{"formula": "amorphous SiO2 with an OH coverage of 4.1 nm⁻²", "case": "etch step (*O)2Si(OH)2 + HF(g) → (*O)SiF(OH)2 + *OH (HF breaking the Si-O back bond), four-coordinate silicon site, initial bond distances to oxygen 1.60, 1.63, 1.64 and 1.64 Å, 1.45 nm² cell", "xc": "rev-vdW-DF2//r2SCAN+rVV10", "remark": "not checked against measurements; one patch of a glass that a learned potential made; one site of one small amorphous model; the surface is metastable, as it has a lower form", "E_ads of the reactant prior to reaction (more negative = stronger binding) [eV]": -0.58}
{"formula": "otherwise H-covered Si(001)-2×1 with rebonded SB steps", "case": "reaction GeH3SiH3(g) → GeH2SiH3* + H* (dissociative adsorption) at two neighbouring rebonded atoms at a step's foot (bare Si and bare Si), 4.73 nm² cell", "xc": "RPBE//r2SCAN+rVV10", "remark": "not checked against measurements", "adsorption energy before reaction, E(adsorbed) − E(separated) [eV]": 0.06, "reaction energy relative to the separated reactants [eV]": -2.13}
{"formula": "Ge(100)-(2×1)-H with singly H-terminated dimer atoms", "case": "reaction Ge-H* + Hf(NEtMe)4 → Ge-Hf(NEtMe)3* + HNEtMe (ligand exchange on a hydrogen-ended surface), periodic surface cell, 1.28 nm²", "xc": "RPBE//r2SCAN+rVV10", "remark": "not checked against measurements", "adsorption energy before reaction, E(adsorbed) − E(separated) [eV]": 0.67, "reaction energy after desorption of the gaseous product, relative to the separated reactants [eV]": 0.32, "energy of the adsorbed products relative to the separated reactants, before desorption [eV]": 1.18, "E_des of the gaseous product [eV]": -0.86}
{"formula": "GaN(0001), with OH on three in four of the top Ga atoms and H2O on the rest", "case": "reaction O-H* + SiMe3(NMe2) → O-SiMe3* + HNMe2 (first ligand exchange), periodic surface cell, 1.05 nm²", "xc": "ωB97M-V//r2SCAN+rVV10", "remark": "not checked against measurements; the polar slab has an unscreened field", "adsorption energy before reaction, E(adsorbed) − E(separated) [eV]": -0.65, "reaction energy after desorption of the gaseous product, relative to the separated reactants [eV]": -0.63, "energy of the adsorbed products relative to the separated reactants, before desorption [eV]": -0.97, "E_des of the gaseous product [eV]": 0.34}
{"formula": "amorphous HfO2 with 6.7 OH/nm²", "case": "reaction O-HfCl3* + H2O → O-HfCl2(OH)* + HCl (co-reactant's ligand exchange; following O-H* + HfCl4 → O-HfCl3* + HCl; the grafted Hf is bonded to one O and one OH of the surface), periodic surface cell, 1.19 nm²", "xc": "r2SCAN+rVV10", "remark": "not checked against measurements; one patch of a glass that a learned potential made", "adsorption energy before reaction, E(adsorbed) − E(separated) [eV]": -0.94, "reaction energy after desorption of the gaseous product, relative to the separated reactants [eV]": 0.41, "reaction energy at the most stable site found, from separated reactants to separated products [eV]": -0.01, "energy of the adsorbed products relative to the separated reactants, before desorption [eV]": -0.07, "E_des of the gaseous product [eV]": 0.48}
{"formula": "clean germanium-terminated silicon (001) surface, 2×1", "case": "reaction BH3(g) → BH2* + H* (dissociative adsorption) at the two atoms of one dimer (bare Ge and bare Ge), periodic surface cell, 2.36 nm²", "xc": "RPBE//r2SCAN+rVV10", "remark": "not checked against measurements", "adsorption energy before reaction, E(adsorbed) − E(separated) [eV]": -0.93, "reaction energy relative to the separated reactants [eV]": -0.89}
{"formula": "clean β-Si3N4(0001) surface", "case": "etch step CCl4(g) → CCl3 (near the surface, with no covalent bond to it) + Cl (on 1 Si), where the CCl3 is held as a cation (CCl4 breaking its C-Cl bond), supercell cross-section 1.50 nm²", "xc": "HSE06-D3(BJ)//r2SCAN+rVV10", "remark": "not checked against measurements; the surface is metastable, as it has a lower form", "E_ads = E(surface + reactant) − E(surface) − E(reactant) [eV]": -0.94}
{"formula": "4H-SiC(0001), with one OH on each top Si atom", "case": "reaction O-H* + SiMe3(NMe2) → O-SiMe3* + HNMe2 (first ligand exchange), periodic surface cell, 0.98 nm²", "xc": "r2SCAN+rVV10", "remark": "not checked against measurements; on the hexagonally stacked one of this polytype's two terraces", "adsorption energy before reaction, E(adsorbed) − E(separated) [eV]": -0.61, "reaction energy after desorption of the gaseous product, relative to the separated reactants [eV]": -0.45, "energy of the adsorbed products relative to the separated reactants, before desorption [eV]": -1.08, "E_des of the gaseous product [eV]": 0.63}
{"formula": "InP(110) (clean surface)", "case": "reaction AsH2C(CH3)3(g) → AsHC(CH3)3* + H* (dissociative adsorption; AsHC(CH3)3 goes to the In atom and H to the P atom) at two bonded surface atoms (bare In and bare P), slab area 1.47 nm² per cell", "xc": "RPBE//r2SCAN+rVV10", "remark": "not checked against measurements", "E(pre-reaction complex) − E(surface) − E(gas-phase reactant) [eV]": -0.12, "reaction energy relative to the separated reactants [eV]": -0.26}
{"formula": "AlN(10-10), outermost Al atoms each bonded to one NH2, outermost N atoms each bonded to one H", "case": "reaction N-H* + TiCl4 → N-TiCl3* + HCl (first ligand exchange), periodic surface cell, 0.93 nm²", "xc": "HSE06-D3(BJ)//r2SCAN+rVV10", "remark": "not checked against measurements", "adsorption energy before reaction, E(adsorbed) − E(separated) [eV]": -1.90}
{"formula": "HfF4(100)", "case": "ligand transfer F* + SiCl4 → Cl* + SiFCl3, which hands Cl to a top Hf atom (originally bonded to 6 F), 1.52 nm^2 surface supercell", "xc": "RPBE//r2SCAN+rVV10", "remark": "not checked against measurements", "E_ads of the reactant prior to reaction (more negative = stronger binding) [eV]": 0.64, "ΔEr from isolated reactants to desorbed products [eV]": -0.10, "ΔE from separated reactants to adsorbed products, prior to desorption [eV]": 0.83, "desorption energy (E_des) of the gas-phase product [eV]": -0.93}